SO2 (P21)
functional: HSE06+D3
length of lattice vector b: 4.446 Å
c-axis lattice parameter: 6.533 Å
mass density: 1.812 g/cc
mean nearest-neighbour distance: 1.423 Å
lattice parameter β (conventional cell): 101.5 degrees
min. O–1NN distance: 1.423 Å
expt.: SO2 (phase not stated): density 1.928 g/cm³ (82 K)

CuAuCdGeS₃Te (P1), at p = 4 GPa
functional: MACE-MPA-0 (machine-learned potential)
lowest optical phonon frequency at Γ (imaginary shown as negative): 19.96 cm^-1

PbHg2ZnTe4 (Pmm2)
functional: mBEEF
theoretical E_g^dir: 0.914 eV

zirconium disilicide (Cmcm), uniaxial strain ∥ [100]: -3%
functional: PBEsol
lowest optical phonon frequency at Γ (imaginary shown as negative): 159.8 cm^-1

RbSbO₂ (C2/c)
functional: r²SCAN
V/N: 21.1 Å^3/atom

Hf₂Rh₂AsP (P-4m2)
functional: PBEsol
remark: doubtful
static dielectric constant κ: 22.0

Cu₆Si₂N (Fm-3m)
functional: PBEsol
ΔE_f: 0.21 eV per atom

Sr₂CuInO₃Te (P4/nmm)
functional: r²SCAN
remark: without LO-TO splitting
highest Γ-point phonon frequency: 617 cm^-1

InSn (P4/mmm), -1% uniaxial strain along [100]
functional: SevenNet-0 (machine-learned potential)
lowest optical phonon frequency at Γ (imaginary shown as negative): 18.45 cm^-1

intermetallic MgYNiCu (F-43m)
functional: HLE17
theoretical bandgap energy: 0.00 eV

CuNi2Co3 (P4/mmm)
functional: HSE06
net spin moment: 1.25 Bohr magnetons per atom

BeZnCdTe3 (Cc)
functional: PBEsol
directionally averaged hole effective mass (harmonic mean): 0.275 m₀
G_H: 23.89 GPa
E_Hill: 61.78 GPa
highest Gamma-point phonon wavenumber of the calculated cell: 451.9 cm^-1
enthalpy of mixing ΔH_mix from the Cc end members BeCd₂Te₃ and BeZn₂Te₃: 2.723 meV atom⁻¹
isotropic Poisson ratio (VRH): 0.293

AuSi (Immm)
functional: r2SCAN+SOC
ΔE_f: 0.08 eV per atom

Cu₂Bi₂O₂SSe (P4mm)
functional: rVV10
ΔE_f: -0.75 eV per atom

magnesium zinc oxide (Mg₂ZnO₃) (Immm)
functional: GW (G₀W₀@r2SCAN)
theoretical E_g^dir: 5.915 eV

Ba2N2Cl (C2/c)
functional: r²SCAN
DOS within ~0.4 eV of E_F: 0.403 states/eV per atom
highest Gamma-point phonon wavenumber of the calculated cell: 1293 cm^-1

MgCdSeTe (Cc)
functional: PBEsol
θ_D^el: 184.0 K

PbZnSeTe (Cc)
functional: PBEsol
mean Pb-site bond distance (CN = 4): 3.061 Å

intermetallic LiHfPtIn (F-43m)
functional: HSE06
theoretical bandgap energy: 1.44 eV

Ta₂WCB₂ (Amm2)
functional: r²SCAN
ΔE_f: 0.04 eV per atom

Ga2Al5As5P2 (R3m)
functional: PBEsol
bulk modulus K: 75 GPa

strontium fluorosilicate (Fm-3m)
functional: DD-PBE0
theoretical E_g^dir: 13.81 eV

InGaAlBAs₄ (I-4), with the lattice vectors of InGaAlBP₄
functional: r²SCAN
mean nearest-neighbour distance: 2.184 Å
average distance from the As site to its first coordination shell: 2.045 Å

GaAlB₃N₅ (R3m)
functional: PBEsol
ΔE_f: -0.84 eV per atom

yttrium gallium silicide (Y₄GaSi₃) (Cm)
functional: HSE06
longitudinal wave velocity of the polycrystalline aggregate: 6.125 km/s
aggregate shear-wave velocity V_S: 3.774 km/s
θ_D^el: 441.4 K

CaPtSiGe₂ (I4mm), (110)-plane biaxial strain: +2.4%, cell clamped out of plane
functional: WC
theoretical bandgap energy: 0.00 eV

tantalum molybdenum silicide (TaMoSi) (P-62m)
functional: PET-OMAD-S (machine-learned potential)
G_H: 115.1 GPa
E_Hill: 294.4 GPa
c11: 376.2 GPa
c12: 144.6 GPa
c13: 157.9 GPa
c33: 322.7 GPa

GaB₂NSb₂ (P3m1)
functional: MS2
DOS within ~0.2 eV of E_F: 0.082 states/eV per atom

lithium scandium arsenide (Li₃ScAs₂) (P-3m1), with the lattice vectors of Li₃GdAs₂
functional: PBEsol
remark: without LO-TO splitting
highest Γ-point phonon frequency: 433 cm^-1

CuMgZnAlTe₄ (I-4)
functional: HSE06
theoretical bandgap energy: 2.38 eV

titania (Pna2₁), uniaxial strain ∥ [010]: -1%
functional: LDA+U
energy relative to the unstrained structure: 0.228 meV atom⁻¹
uniaxial stress (+ tensile, − compressive): -0.296 GPa

intermetallic LiTiRhPb (F-43m)
functional: PBEsol
remark: without LO-TO splitting
highest Γ-point phonon frequency: 387 cm^-1